Calculated properties

Task: estimate the vdW-DF result for Ba2Sc2Ag2S4TeSe [Amm2] (remark: doubtful: it includes the strain energy of another functional's geometry).
Answer: enthalpy of mixing ΔH_mix from the Cmcm end members BaScAgS2Se and BaScAgS2Te 5.830 meV/atom